Q: What does r²SCAN+rVV10 give for one CO molecule in hydrogenated a-Si containing 10 atomic percent hydrogen (represented by H$_{12}$Si$_{108}$) (energetically preferred site in one glass model, centered 2.63 Å from the nearest atom of the unperturbed network, closest approach O–H at 2.65 Å, guest at rest) (remark: a learned potential made the glass; for the intact gas, which may also react with the glass)?
A: The Bader charge of the molecule is -0.08 e, the bond length in the molecule is 1.140 Å, the largest displacement of an atom of the glass is 0.07 Å and the strain energy of the glass is 0.01 eV.

Q: What does r²SCAN+rVV10 give for one HF molecule in non-crystalline Si$_4$O$_5$N$_2$ (saddle-point configuration at one model cell's migration bottleneck, inside a ring containing 6 Si, 1 N and 5 O, centre 2.11 Å from the nearest atom of the guest-free glass, minimum guest–host distance 1.55 Å (H–O)) (remark: a learned potential made the glass; for the intact gas, which may also react with the glass)?
A: The Bader charge of the molecule is -0.05 e, the bond length in the molecule is 0.961 Å, the largest displacement of an atom of the glass is 0.34 Å and the strain energy of the glass is 0.42 eV.

Task: estimate the r²SCAN+rVV10 result for one N2 molecule in non-crystalline Si$_2$N$_2$O (most stable site in a single supercell, center 2.62 Å from the nearest unperturbed host atom, shortest guest–host distance d(N–N) = 2.71 Å, static) (remark: a learned potential made the glass; for the intact gas, which may also react with the glass).
Answer: Bader charge of the molecule -0.06 e, bond length in the molecule 1.112 Å, largest displacement of an atom of the glass 0.11 Å and strain energy of the glass 0.06 eV

Task: estimate the r²SCAN+rVV10 result for one Cl2 molecule in amorphous sp²-BN (energetically preferred site in one glass model, centered 3.02 Å from the nearest atom of the unperturbed network, closest approach Cl–N at 2.34 Å, guest at rest) (remark: the glass is a bond-switching model; for the intact gas, which may also react with the glass).
Answer: Bader charge of the molecule -0.27 e, bond length in the molecule 2.142 Å, largest displacement of an atom of the glass 0.15 Å and strain energy of the glass 0.18 eV

Q: What does r²SCAN+rVV10 give for one CH4 molecule in organosilicate glass (SiCOH) with CH2 as a quarter of its bridges (modelled as Si32C16O48H32) (at one cell's lowest site, centred 2.9 Å from the nearest atom of the undisturbed glass, closest contact H to H 2.57 Å, at rest) (remark: the glass is a bond-switching model)?
A: The Bader charge of the molecule is 0.00 e, the longest bond length in the molecule is 1.093 Å, the largest displacement of an atom of the glass is 0.06 Å and the strain energy of the glass is 0.00 eV.

Q: What does r²SCAN+rVV10 give for one Cl2 molecule in porous low-k organosilicate glass (SiCOH) with two methyl groups per three Si atoms (simulated as Si$_{27}$C$_{18}$O$_{45}$H$_{54}$) (TS geometry at one supercell's bottleneck, centred 2.9 Å from the nearest atom of the empty host, with a closest Cl–H contact of 3.04 Å) (remark: the glass is a bond-switching model; for the intact gas, which may also react with the glass; what the saddle joins is unconfirmed; one of the path's saddles is unconfirmed, so the barrier may be too low; the top is approximate, as no saddle converged)?
A: The Bader charge of the molecule is 0.00 e, the bond length in the molecule is 1.982 Å, the largest displacement of an atom of the glass is 0.37 Å and the strain energy of the glass is 0.01 eV.

Q: What does r²SCAN+rVV10 give for one H2 molecule in hydrogenated amorphous silicon carbonitride (SiCN:H) with 21% H (modelled as Si46N32C26H28) (at one cell's lowest site, centred 2.16 Å from the nearest atom of the undisturbed glass, closest contact H to H 2.15 Å, at rest) (remark: the glass is a bond-switching model; for the intact gas, which may also react with the glass)?
A: The Bader charge of the molecule is -0.01 e, the bond length in the molecule is 0.751 Å, the largest displacement of an atom of the glass is 0.02 Å and the strain energy of the glass is 0.00 eV.

Task: estimate the r²SCAN+rVV10 result for one triplet O2 molecule in Si$_{32}$P$_4$O$_{74}$ model of phosphosilicate glass with one phosphorus atom per eight silicon atoms (at the saddle point for passage through one cell's bottleneck, whose centre lies 2.11 Å from the closest atom of the undistorted glass network, closest approach 2.49 Å between O and O) (remark: the glass is a bond-switching model; the search can miss sites where the gas takes an electron or reacts).
Answer: Bader charge of the molecule -0.03 e, share of the free molecule's spin that stays on it 0.99, bond length in the molecule 1.224 Å, largest displacement of an atom of the glass 0.49 Å and strain energy of the glass 0.32 eV

Q: What does r²SCAN+rVV10 give for one CH4 molecule in organosilicate glass (SiCOH) with CH3/Si = 1/3 (Si$_{30}$C$_{10}$O$_{55}$H$_{30}$ model) (most stable site in a single supercell, center 2.55 Å from the nearest unperturbed host atom, shortest guest–host distance d(H–H) = 2.41 Å, static) (remark: the glass is a bond-switching model)?
A: The Bader charge of the molecule is 0.00 e, the longest bond length in the molecule is 1.092 Å, the largest displacement of an atom of the glass is 0.20 Å and the strain energy of the glass is 0.01 eV.

Q: What does r²SCAN+rVV10 give for one CO2 molecule in amorphous silicon nitride with 20 at.% incorporated H (SiN:H, simulated as Si$_{44}$N$_{62}$H$_{26}$) (energetically preferred site in one glass model, centered 1.85 Å from the nearest atom of the unperturbed network, closest approach O–H at 2.11 Å, guest at rest) (remark: the glass is a bond-switching model; for the intact gas, which may also react with the glass)?
A: The Bader charge of the molecule is -0.10 e, the longest bond length in the molecule is 1.169 Å, the largest displacement of an atom of the glass is 0.89 Å and the strain energy of the glass is 0.29 eV.

Task: estimate the r²SCAN+rVV10 result for one CO molecule in non-crystalline SiO$_2$ (saddle point at a single cell's diffusion bottleneck, in an Si9O9 ring, centered 2.56 Å from the closest atom of the guest-free glass, closest contact d(C–O) = 2.74 Å) (remark: a learned potential made the glass).
Answer: Bader charge of the molecule -0.01 e, bond length in the molecule 1.136 Å, largest displacement of an atom of the glass 0.20 Å and strain energy of the glass 0.06 eV

Task: estimate the r²SCAN+rVV10 result for one CH4 molecule in hydrogenated amorphous carbon (a-C:H) with 36% H (modelled as C96H54) (at one cell's bottleneck, in a ring of 17 C atoms, centred 1.57 Å from the nearest atom of the undisturbed glass, closest contact H to H 1.51 Å, at the transition state) (remark: the glass is a bond-switching model; a lower path may be missing).
Answer: Bader charge of the molecule -0.02 e, longest bond length in the molecule 1.091 Å, largest displacement of an atom of the glass 0.87 Å and strain energy of the glass 1.25 eV

Q: What does r²SCAN+rVV10 give for one H2O molecule in non-crystalline La$_2$O$_3$ (energetically preferred site in one glass model, centered 2.51 Å from the nearest atom of the unperturbed network, closest approach H–O at 1.54 Å, guest at rest) (remark: a learned potential made the glass; for the intact gas, which may also react with the glass)?
A: The Bader charge of the molecule is -0.12 e, the longest bond length in the molecule is 1.035 Å, the largest displacement of an atom of the glass is 0.31 Å and the strain energy of the glass is 0.38 eV.

Task: estimate the r²SCAN+rVV10 result for one H2 molecule in non-crystalline HfO$_2$ (energetically preferred site in one glass model, centered 2.18 Å from the nearest atom of the unperturbed network, closest approach H–O at 1.97 Å, guest at rest) (remark: a learned potential made the glass; for the intact gas, which may also react with the glass).
Answer: Bader charge of the molecule 0.00 e, bond length in the molecule 0.761 Å, largest displacement of an atom of the glass 0.15 Å and strain energy of the glass 0.07 eV

Task: estimate the r²SCAN+rVV10 result for one HCl molecule in non-crystalline SiC hydrogenated to 42 at.% H (cell formula Si$_{40}$C$_{44}$H$_{60}$) (energetically preferred site in one glass model, centered 2.29 Å from the nearest atom of the unperturbed network, closest approach H–C at 1.70 Å, guest at rest) (remark: the glass is a bond-switching model; for the intact gas, which may also react with the glass).
Answer: Bader charge of the molecule -0.10 e, bond length in the molecule 1.348 Å, largest displacement of an atom of the glass 0.21 Å and strain energy of the glass 0.16 eV

Task: estimate the r²SCAN+rVV10 result for one triplet O2 molecule in amorphous Si$_{40}$O$_{40}$N$_{18}$C$_{10}$H$_{14}$ cell representing SiOCN with 11 at.% H (energetically preferred site in one glass model, centered 2.8 Å from the nearest atom of the unperturbed network, closest approach O–H at 2.66 Å, guest at rest) (remark: the glass is a bond-switching model; the search can miss sites where the gas takes an electron or reacts).
Answer: Bader charge of the molecule -0.02 e, share of the free molecule's spin that stays on it 0.99, bond length in the molecule 1.226 Å, largest displacement of an atom of the glass 0.01 Å and strain energy of the glass 0.00 eV

Task: estimate the r²SCAN+rVV10 result for one H2O molecule in BPSG dielectric containing three boron and two phosphorus atoms per 14 silicon atoms (represented by Si$_{28}$B$_6$P$_4$O$_{75}$) (energetically preferred site in one glass model, centered 2.81 Å from the nearest atom of the unperturbed network, closest approach H–O at 1.88 Å, guest at rest) (remark: the glass is a bond-switching model).
Answer: Bader charge of the molecule 0.00 e, longest bond length in the molecule 0.974 Å, largest displacement of an atom of the glass 0.18 Å and strain energy of the glass 0.08 eV

Task: estimate the r²SCAN+rVV10 result for one NO molecule in non-crystalline silicon oxycarbide containing 9 atom % C but no H (simulation cell Si$_{42}$C$_{10}$O$_{64}$) (energetically preferred site in one glass model, centered 3.09 Å from the nearest atom of the unperturbed network, closest approach N–O at 2.87 Å, guest at rest) (remark: the glass is a bond-switching model; the search can miss sites where the gas takes an electron or reacts).
Answer: Bader charge of the molecule 0.00 e, share of the free molecule's spin that stays on it 0.97, bond length in the molecule 1.164 Å, largest displacement of an atom of the glass 0.01 Å and strain energy of the glass 0.00 eV

Q: What does r²SCAN+rVV10 give for one N2 molecule in Si$_{36}$N$_{22}$C$_{28}$H$_{54}$ model of a-SiCN:H at 39 at% H (energetically preferred site in one glass model, centered 2.2 Å from the nearest atom of the unperturbed network, closest approach N–H at 2.47 Å, guest at rest) (remark: the glass is a bond-switching model)?
A: The Bader charge of the molecule is -0.04 e, the bond length in the molecule is 1.112 Å, the largest displacement of an atom of the glass is 0.47 Å and the strain energy of the glass is 0.05 eV.

Task: estimate the r²SCAN+rVV10 result for one NH3 molecule in amorphous Si$_{28}$B$_{24}$N$_{54}$C$_8$H$_{10}$ cell representing SiBCN with 8 at.% H (energetically preferred site in one glass model, centered 1.88 Å from the nearest atom of the unperturbed network, closest approach N–B at 1.57 Å, guest at rest) (remark: the glass is a bond-switching model; for the intact gas, which may also react with the glass).
Answer: Bader charge of the molecule -0.03 e, longest bond length in the molecule 1.043 Å, largest displacement of an atom of the glass 0.59 Å and strain energy of the glass 1.12 eV

Q: What does r²SCAN+rVV10 give for one NH3 molecule in amorphous SiO$_2$ with one OH group per six Si atoms (Si$_{36}$O$_{75}$H$_6$ model) (energetically preferred site in one glass model, centered 2.26 Å from the nearest atom of the unperturbed network, closest approach N–H at 1.55 Å, guest at rest) (remark: the glass is a bond-switching model)?
A: The Bader charge of the molecule is 0.10 e, the longest bond length in the molecule is 1.022 Å, the largest displacement of an atom of the glass is 1.08 Å and the strain energy of the glass is 0.25 eV.

Q: What does r²SCAN+rVV10 give for one H2 molecule in amorphous Si3N4 (at one cell's lowest site, centred 2.68 Å from the nearest atom of the undisturbed glass, closest contact H to N 2.50 Å, at rest) (remark: a learned potential made the glass; for the intact gas, which may also react with the glass)?
A: The Bader charge of the molecule is -0.02 e, the bond length in the molecule is 0.747 Å, the largest displacement of an atom of the glass is 0.06 Å and the strain energy of the glass is 0.01 eV.